First-principles data

[GGA-PBE] AuCuSn2 in P-3m1, (10-10) surface, 7.5 Å film: mean distance to the nearest neighbour = 2.677 Å, distance between the film's outermost nuclei = 5.691 Å, shortest distance between two atoms = 2.659 Å
[GGA-PBE] ordered Mg0.6Zn0.3Cd0.1O in Pm: density = 5.013 g/cm³, mean distance to the nearest neighbour = 2.135 Å, lattice constant a = 5.312 Å, lattice constant b = 3.061 Å, lattice constant c = 12.65 Å, β of the conventional cell = 98.16 °
[GGA-PBEsol] AlB2P2As in P3m1, (11-20)-oriented surface, 5.0 Å film: density of states within about 0.2 eV of the Fermi level = 0.384 states/eV per atom
[GGA-PBE] HgIn in R-3m, (11-20)-oriented surface, 5.6 Å film: surface energy = 0.3 J/m2
[DFT-LDA] trigonal Te in P3121, (0001) surface, 9.9 Å film: surface energy = 0.6 J/m2
[HSE06@PBE] Bi2Te2Se in R-3m, two-dimensional (2D) nanosheet, 1 layer: ionization energy = 5.7 eV
[PBE+D3(BJ)] Bi5SbTe9 in Cm, sheet, 1 layer: computed smallest direct gap = 1.182 eV
[GGA-PBEsol] Ti2HfCN2 in Imm2, point defect Mn_{Ti} (site 2 of 2), 1 in 10: substitution energy = 3.5 eV